First-principles data

Al:HfO₂ (polar Pca2_1, 12.5% cation substitution, adjacent cation planes ⊥ a filled in sequence, compensating vacancies on 3.12% of O sites), stress-free, Hf28Al4O62 cell, single domain, axis 1 the long one and 3 along the polarization as counted from fluorite; r2SCAN+rVV10; piezoelectric tensor component e33 at fixed internal coordinates: 0.46 C/m²; internal-strain contribution to the piezoelectric constant e33: -2.53 C/m²; elastic stiffness coefficient C33, clamped-ion contribution: 459 GPa
fluorinated bixbyite Y2O3(111), with 3.1 bridging F per nm², etch step *YF2 + *O + HF(g) + H2O(g) → *YF2-F + *O-H + H2O(g) (HF splitting its H-F bond over YF2 and O, with H2O as the proton's relay), 1.94 nm² cell; r2SCAN+rVV10; ΔZPE of co-adsorption of both reactants, pre-reaction: 0.16 eV; change in zero-point energy from the separated reactants to the separated products: 0.10 eV
bare silicon (001) surface with a 2×1 reconstruction, band of the Ge-Si stretch of SiH2 bonded to C and Ge (mixed with the motion of the slab's own bonds; one mode per cell) at the reacting site after the step SiH3CH3(g) → SiH2CH3* + H* (at the two atoms of one dimer (bare Si and bare Ge)), 2.4 nm² cell; rev-vdW-DF2 (remark: the product may have lower forms); ν̃_harm: 341 cm⁻¹
gas-phase reaction GaMe2(SiCl3) → GaMe2 + SiCl3; PBE0-D3(BJ); d(Ga-Si) to the leaving ligand in the reactant: 2.420 Å; total Wiberg-Mayer bond order to the dissociating ligand: 0.84; relaxed force constant of the breaking bond: 127 N/m; q_Bader(LG), reactant (LG = leaving group): -0.35 e; ΔE_elec for dissociation into unrelaxed fragments: 307 kJ mol⁻¹
wurtzite AlN with Zr on 18.8% of the cation sites and compensating vacancies on 6.25% of the cation sites, stress-free, one quasi-random Al36Zr9N48 cell; PBEsol; c-axis longitudinal acoustic velocity with piezoelectric stiffening: 8.25 km s⁻¹
BH₃(a) → BH₂(a) + H(a) on the Mo(110) surface with a preadsorbed fluorine density of 7.1 atoms/nm², 1.12 nm² cell; optB88-vdW//rev-vdW-DF2 (remark: the same calculation in rev-vdW-DF2 missed its lab check on clean surfaces' barriers; the layer rearranges into a higher form than its reference, and a lower one may exist; any barrier to entering the layer is left out); apparent activation barrier, referenced to the gas-phase reactant: -1.79 eV
the reaction CoO* → Co* + O* on Co(0001); rev-vdW-DF2 (remark: the saddle has no imaginary mode on a rigid slab); length of the breaking Co-O bond in the transition state: 2.39 Å; q_Bader(ads) at the TS: -0.73 e; change in forward activation energy on including zero-point energy: 0.00 eV
Ti–N bond breaking by OH⁻(aq) in the Ti(OH)₃-NHTi(OH)₃ cluster model of an oxidized Ti nitride surface, 3 further explicit waters, etchant at 1 mol/L, hydrolysis; ωB97M-V/C-PCM//B3LYP-D4 (remark: this method missed its lab check; includes the metal's uptake of water; the metal may hold too few waters; forms with a further bridge, which can be much lower, were left out); ΔGRC relative to isolated reactants (T = 25 °C): -73.5 kJ mol⁻¹; Gibbs energy of the transition state relative to the separated reactants (Ti-N breaks and H transfer, 25 °C): -72.4 kJ/mol; Gibbs free energy of the product complex relative to the separated reactants at 25 °C: -118.6 kJ mol⁻¹
near-interface oxygen vacancy in a-HfO₂/a-In₂O₃, 6.5 Å into the amorphous In2O3 from interface 1, total charge +2, reaction: H in the O vacancy + H on a nearby anion → the vacancy + H2; HISS (remark: one path at one site in one model; may include a change elsewhere in the stack; the reactants have a lower arrangement; the products have a lower arrangement; not checked against measurements); EFS − EIS: 0.44 eV
product complex of the gas-phase ligand exchange Ru(Me-amd)2(CO)2 + Al(CH3)3 → Ru(Me-amd)(CH3)(CO)2 + Al(Me-amd)(CH3)2, singlet; Me-amd: N,N'-dimethylacetamidinate; ωB97M-V//ωB97X-D3(BJ) (remark: not checked against measurements); enthalpy relative to the separated reactants at 298 K: -191.2 kJ mol⁻¹
InGaZnO₄ (amorphous, quench rate = 270 K/ps), O atom (neighbours Ga at 1.93 Å (which has 5 O), Zn at 2.04 Å (4 O), In at 2.19 Å (6 O), In at 2.22 Å (6 O)), defect-free, quenched sample 4, 1 eV broadening, energy scale calibrated to ZnO's measured peak; LAK with a full core hole on r2SCAN geometries (remark: such values missed their lab check; a learned potential made the glass); O K-edge absorption onset at a cross section of 0.25 Mb: 532.19 eV; centroid energy of the O K-edge absorption spectrum between 528 and 548 eV: 538.39 eV; O K-edge XAS peak position (1st of 2 peaks): 533.9 eV; E_peak (O K-edge XAS, 2nd of 2 peaks): 539.4 eV
V_O near the interfaces of a HfO₂/SiO₂ bilayer on Si(110), 2.5 Å into the amorphous SiO2 from interface 1, the upper (110) face of Si against SiO2, at a site bonded to 2 Si, Fermi level at the VBM of Si, against O2 molecules; HSE06 (remark: one site in one model; not checked against measurements); formation energy of the defect with charge q = 0: 4.30 eV
amorphous phase of HfAl₂O₅, reaction Al-O + H2O → Al-OH + H-O of one molecule with one Al-O bond, at one 1.73 Å bond picked for a low transition state and for a low product, with the attacked Al bonded to 4 O, and the leaving O to 3 Al at angles of 116° and 125° to the bond; r2SCAN+rVV10 (remark: not checked against measurements; a learned potential made the glass; the search is unsure in glasses with a metal); reactant complex energy with respect to the isolated molecule and the empty glass: -0.02 eV
substitutional Sn on the Nb site at the 180° (11-20) domain wall of LiNbO₃ (R3c), the Y wall, charge -1, defect at (0.5, 0.5, 0.5) of the non-polar parent's rhombohedral cell, one defect per 82 Å² of wall; r2SCAN+rVV10; distance from Sn to its nearest bonded neighbour at the lowest-energy domain-wall site: 2.01 Å; net Bader charge of Sn at its preferred position at the wall: 2.63 e; shortest Sn bond length in the preferred domain: 2.01 Å; net Bader charge of Sn in the lower-energy domain: 2.62 e
amorphous WO₃ slab with a surface OH density of 4.1 per nm², modeling the native oxide on tungsten, bis(acetylacetonato)dicarbonylruthenium adsorbed, 1.46 nm² cell; r2SCAN+rVV10 (remark: one patch of a glass that a learned potential made); shortest distance from the molecule's O to the surface's H: 1.79 Å; largest relative Ru–O bond length change (elongation) in the adsorbed molecule: 6 %; sum of the Bader net atomic charges over the adsorbed molecule: 0.09 e
Si(nPr)Cl3 adsorbed on hydroxylated monoclinic HfO2(-111), with 2.3 terminal OH and 2.3 bridging OH per nm², coverage 0.76 per nm², reacted: split into SiC3H7Cl2 (on Hf and O) and Cl (on Hf), 1 Si-Cl bond opened; ωB97M-V//r2SCAN+rVV10 (remark: not checked against measurements; other products may be lower); E_ads for reactive adsorption from the gas phase (negative if exothermic): -2.64 eV
wurtzite AlN with Mg on 8.33% of the cation sites and Ti on 8.33% of the cation sites, (0001) film at -1% biaxial strain, one quasi-random Al40Mg4Ti4N48 cell; HSE06 on r2SCAN+rVV10 geometries (remark: this method missed its lab check); theoretical Eg (counting any defect levels): 3.2 eV
amorphous In-Zn oxide (In:Zn = 2:1), O atom (bonded to 3 In; to 4 In without the defect; 1.77 Å from the defect) at interstitial H (charge +1; as a hydroxyl; nearest metals In at 2.4 Å, In at 2.7 Å, In at 2.8 Å, In at 2.9 Å and In at 3.3 Å); r2SCAN (remark: such values missed their lab check; a learned potential made the glass); ¹⁷O quadrupolar coupling constant C_Q: 2.94 MHz; η (EFG): 0.80
gas-phase reaction of Pt(CH₃)₂ with H₂O giving the oxidative-addition product PtH(CH₃)₂(OH); ωB97M-V//ωB97X-D3(BJ) (remark: this method missed its lab check on activation energies); ΔH‡ (298 K, singlet path, vs. separated reactants): 74.5 kJ mol⁻¹
bare Cu(111) surface, reaction Ru(chd)(CO)3 → Ru(CO)3* + chd* (Ru(chd)(CO)3 = tricarbonyl(1,3-cyclohexadiene)ruthenium), 0.88 nm² cell; r2SCAN+rVV10 (remark: this method missed its lab check on barriers; a lower path may exist; crowded by its periodic images); transition-state energy relative to the separated reactants: -1.08 eV; largest barrier from a minimum on the path itself: 0.36 eV
the reactant complex of the gas-phase ligand exchange RuF5 + Al(CH3)3 → Ru(CH3)F4 + Al(CH3)2F, quartet; ωB97X-D3(BJ); Ru-F bond length (bond that breaks during the reaction): 2.10 Å; Ru-F MBO (bond broken on reaction): 0.28; Al-C bond length (bond that breaks during the reaction): 2.38 Å; Al-C MBO (bond broken on reaction): 0.46; ruthenium–carbon distance for the bond that the reaction forms: 4.32 Å; Ru-C Mayer bond order (bond formed by the reaction): 0.00
gaseous MoF4Cl⁺, singlet, cation of: chlorotetrafluoromolybdenum; ωB97X-D3(BJ); zero-point energy EZP: 0.332 eV; harmonic wavenumber of the lowest-frequency vibration: 66 cm⁻¹; highest harmonic vibrational frequency: 819 cm⁻¹
elementary step CH₃C(C)CH* → CH₃CC* + CH* on Al-terminated γ-phase TiAl(110); rev-vdW-DF2 (remark: not checked against measurements); surface reaction energy ΔE, each adsorbate in its own cell: -0.42 eV
Al₂O₃/In-terminated InP(001), mean line of the regular O atoms inside the amorphous Al2O3 in a stack; HSE06 ΔSCF (remark: one small model of the interface); E_VBM(InP) − ECL(O 1s), calibrated to one measured line: 529.88 eV